Calculated properties

| Compound | Space group | Case | Theory | Remark | Surface energy γ [J/m²] |
|---|---|---|---|---|---|
| (010)-oriented Y3Sc7 surface | #12 | 4.7 Å film | PET-MAD-S 1.6 (machine-learned potential) | - | 1.06 |
| (100)-oriented Ga3Al2N2P3 surface | #119 | 5.4 Å film | HSE12s | doubtful: it includes the strain energy of another functional's geometry | 1.03 |
| (110)-oriented MgY2 surface | #123 | 5.2 Å film | GGA-PBEsol | - | 1.00 |
| Y2InN | Cmcm | (001) surface, 9.6 Å film | GGA-PBEsol | - | 1.04 |
| Co2AgCu | R-3m | (11-20) surface, 7.7 Å film | r2SCAN meta-GGA | - | 1.43 |
| (001)-oriented La3Pt2Si4 surface | #12 | 8.3 Å film | vdW-DF-cx | doubtful: it includes the strain energy of another functional's geometry | 1.44 |
| NiAu4 | I4/m | (110) surface, 13.4 Å film | AM05 | - | 1.56 |
| BaAuSn3 | I4mm | (100) surface, 5.0 Å film | DFT-LDA | doubtful: it includes the strain energy of another functional's geometry | 0.73 |
| (001)-oriented Sm2S3 surface | #62 | 7.5 Å film | MACE-MPA-0 (machine-learned potential) | - | 0.34 |
| GaAlAsSb | Pmm2 | (100) surface, 10.5 Å film | r2SCAN+rVV10+SOC | doubtful: it includes the strain energy of another functional's geometry | 0.81 |
| In2AsBi | I-42d | (110) surface, 4.6 Å film | HSE06 hybrid DFT | doubtful: it includes the strain energy of another functional's geometry | 0.30 |
| (001)-oriented HfAs surface | #63 | 17.5 Å film | HISS | doubtful: it includes the strain energy of another functional's geometry | 1.90 |
| (10-10)-oriented NbIrIn surface | #189 | 20.0 Å film | r2SCAN meta-GGA | - | 2.05 |
| (110)-oriented AgAl3 surface | #129 | 4.1 Å film | HSE06 hybrid DFT | doubtful: it includes the strain energy of another functional's geometry | 1.05 |
| (110)-oriented NbP2 surface | #12 | 12.0 Å film | PET-OMAD-S (machine-learned potential) | - | 1.63 |
| (11-20)-oriented Ge3Si2C surface | #156 | 3.7 Å film | HSE06 hybrid DFT | doubtful: it includes the strain energy of another functional's geometry | 0.48 |
| SrCa2Zn2Si2 | R-3m | (11-20) surface, 10.4 Å film | r2SCAN meta-GGA | - | 0.97 |
| (001)-oriented Ta5Ru6Ni surface | #71 | 6.4 Å film | HSE06 hybrid DFT | doubtful: it includes the strain energy of another functional's geometry | 2.99 |
| (001)-oriented SrMg2Pt surface | #63 | 8.1 Å film | HSE06 hybrid DFT | doubtful: it includes the strain energy of another functional's geometry | 0.71 |
| (001)-oriented Au8Sn surface | #139 | 4.1 Å film | HSE06 hybrid DFT | doubtful: it includes the strain energy of another functional's geometry | 0.91 |
| (10-11)-oriented Mn3Sb2 surface | #166 | 17.9 Å film | SevenNet-l3i5 (machine-learned potential) | - | 0.85 |
| (100)-oriented CoNi2Zn surface | #139 | 3.5 Å film | DFT-LDA | doubtful: it includes the strain energy of another functional's geometry | 2.72 |
| FePt4Pd4 | I4/mmm | (110) surface, 11.6 Å film | EAM (force field) | - | 1.76 |
| (100)-oriented ScRhCuSi2 surface | #119 | 5.7 Å film | AM05 | doubtful: it includes the strain energy of another functional's geometry | 2.07 |
| KAuCl2 | P63/mmc | (11-20) surface, 5.0 Å film | WC | doubtful: it includes the strain energy of another functional's geometry | 0.12 |
| (100)-oriented Cr2As surface | #129 | 10.5 Å film | MS0 | doubtful: it includes the strain energy of another functional's geometry | 1.58 |
| (10-10)-oriented BaSn2Te3 surface | #164 | 15.9 Å film | PET-OMat-S (machine-learned potential) | - | 0.26 |
| (110)-oriented Sr2Sn2Bi surface | #65 | 13.1 Å film | vdW-DF | doubtful: it includes the strain energy of another functional's geometry | 0.49 |
| Zr3Al2O | P4132 | (001) surface, 7.3 Å film | r2SCAN+rVV10 | - | 2.14 |
| (110)-oriented rock-salt GaN surface | - | 13.4 Å film | PET-OMAD-S (machine-learned potential) | - | 1.92 |
| ZrPd2In | Fm-3m | (110) surface, 4.6 Å film | HSE06 hybrid DFT | doubtful: it includes the strain energy of another functional's geometry | 1.38 |
| (010)-oriented Pd2Cu2Sn surface | #12 | 8.0 Å film | MACE-MPA-0 (machine-learned potential) | - | 1.10 |